DFT results

1. zircon-type hafnium silicate, Hᵢ–B_Si, ground-state configuration in each charge state: HSE06 (remark: the supercell may bias an open shell's anisotropy; not checked against measurements) lowest of the three principal elastic dipole components, charge +1, Fermi level pinned to the VBM (positive = lattice dilation) -10.6 eV, intermediate principal value of the elastic dipole tensor (positive = expansive) for charge state +1, Fermi level at the VBM -9.5 eV, largest principal value of the elastic dipole tensor in charge state +1 with the Fermi level at the VBM (positive for lattice expansion) 2.7 eV
2. CuAu-I ordered InGaAs2 (P-4m2), Ga on As's site, an ordered alloy, in its lowest form at each charge: r2SCAN (remark: not checked against measurements) lowest of the three principal elastic dipole components, charge -1, Fermi level pinned to the VBM (positive = lattice dilation) -4.1 eV, intermediate principal value of the elastic dipole tensor (positive = expansive) for charge state -1, Fermi level at the VBM 2.9 eV, largest principal value of the elastic dipole tensor in charge state -1 with the Fermi level at the VBM (positive for lattice expansion) 5.0 eV
3. wurtzite aluminum nitride, Ca_Al center, ground-state configuration in each charge state: r2SCAN (remark: not checked against measurements) lowest of the three principal elastic dipole components, charge +1, Fermi level pinned to the VBM (positive = lattice dilation) 14.0 eV, intermediate principal value of the elastic dipole tensor (positive = expansive) for charge state +1, Fermi level at the VBM 14.1 eV, largest principal value of the elastic dipole tensor in charge state +1 with the Fermi level at the VBM (positive for lattice expansion) 19.7 eV
4. zircon (ZrSiO₄), Naᵢ center, in the energetically most favorable arrangement on its migration route: HSE06 (remark: not checked against measurements) lowest of the three principal elastic dipole components, charge +1, Fermi level pinned to the VBM (positive = lattice dilation) 3.5 eV, intermediate principal value of the elastic dipole tensor (positive = expansive) for charge state +1, Fermi level at the VBM 10.7 eV, largest principal value of the elastic dipole tensor in charge state +1 with the Fermi level at the VBM (positive for lattice expansion) 16.8 eV